Simulation summary

| Crystal | Space group | System | Theory | Remark | Result |
|---|---|---|---|---|---|
| AgAu2VSe4 | P-42m | - | DFT-HSE06 | doubtful: the cell and its end members may not have kept one structure | alloy formation enthalpy from the P-43m parent compounds Au3VSe4 and Ag3VSe4 -0.594 meV per atom |
| Mg2HgCd3O6 | P1, #1 | - | DFT-PBEsol | - | volume per atom 14.8 Å³ per atom |
| Zr8Cu | I4/mmm | (100) surface, 9.5 Å film | DFT-PBEsol | - | γ_surf 1.88 J/m2 |
| ordered GeSe0.5Te0.5 | R3m, #160 | - | SCAN | doubtful | harmonic mean of the directional hole effective masses 0.106 m₀ |
| ordered CdS0.2Se0.2Te0.6 | R3m, #160 | - | PET-OMat-S (machine-learned potential) | - | lowest zone-centre optic mode frequency (negative when imaginary) 21.25 cm-1 |
| CuRh5Sc2B2 | P4/mbm, #127 | C on the B site, 1 of 8 replaced | DFT-HSE06 | - | energy of substitution 1.96 eV |
| SnTeO5 | C2/c | - | DFT-HSE06 | - | median of the energy distribution of optical transitions 10.03 eV |
| CoNi2Ga6 | P-3m1 | (10-10) surface, 6.9 Å film | DFT-r2SCAN | doubtful | density of states within about 0.2 eV of the Fermi energy 0.503 states/eV per atom |
| Y6CaSe8 | Fm-3m, #225 | neutral Se vacancy (6-fold site), supercell of 60 atoms | MS0 | doubtful | density of states within about 0.4 eV of the Fermi energy 0.342 states/eV per atom |
| Pt4Rh5(001) | I4/mmm, #139 | film thickness 7.7 Å | PET-OMat-S (machine-learned potential) | - | γ_surf 2.20 J/m2 |
| AlPt8(100) | I4/mmm, #139 | film thickness 16.5 Å | DFT-PBEsol | - | workfunction 5.27 eV |
| Cu2HgSiS3Se | Cm | - | DFT-PBEsol | - | lowest zone-centre optic mode frequency (negative when imaginary) 38.92 cm-1 |